Computed values

| Crystal | Symmetry | Method | Bulk modulus [GPa] |
|---|---|---|---|
| MoDy2O5 | C2/m | DFT-r2SCAN | 179 |
| Fe16Nb15Sb16 | P-42m | DFT-r2SCAN | 162 |
| Zn2InRuO6 | R3 | DFT-r2SCAN | 190 |
| Fe2O3·2H2O | C2 | r2SCAN+U+rVV10 | 65 |